{"formula": "Sn4Si3C", "sg": "P3m1", "xc": "PBEsol", "incompressibility [GPa]": 68}
{"formula": "Mg6ZnAl", "sg": "Pm-3", "xc": "PET-OMAD-S (machine-learned potential)", "incompressibility [GPa]": 42}